Calculated properties

compound & symmetry & theory & bulk modulus B [GPa] \\
\hline
CoDySi & P4/nmm, No. 129 & PET-OMat-S (machine-learned potential) & 90 \\
SnSrNa₂Br₆ & R3, No. 146 & PBEsol & 20 \\
ZrTaN & P4/nmm, No. 129 & PBEsol & 207 \\
Cs2LiCdF6 & I4/mmm & PBEsol & 39 \\
In6PAs2Sb3 & P3m1 & PET-MAD-S 1.6 (machine-learned potential) & 49 \\
AgPd₅Si & P4/mmm, No. 123 & PET-OMat-S (machine-learned potential) & 141 \\
ZnPt₂Au & I4̄m2, No. 119 & MACE-MPA-0 (machine-learned potential) & 165 \\
NiMo₂ & I4/mcm, No. 140 & HSE06 & 259 \\
Ga₄AlSb₂As₃ & Cm, No. 8 & PBEsol & 62 \\
Hg₃CdTeSe₃ & Cm, No. 8 & PET-OMat-S (machine-learned potential) & 40 \\
SnAg₄Pd & C2/m, No. 12 & HSE06 & 98 \\
ZrHfLa₂O₇ & Cm, No. 8 & MACE-MPA-0 (machine-learned potential) & 93 \\
MgRbAsBr₅Cl & P1, No. 1 & PBEsol & 15 \\
MoPb₃O₆ & R3̄, No. 148 & HSE12s & 70 \\
BaTcN3 & Cmcm & PBEsol & 90 \\
TiAl₂ZnO₆ & R3, No. 146 & MACE-MPA-0 (machine-learned potential) & 188 \\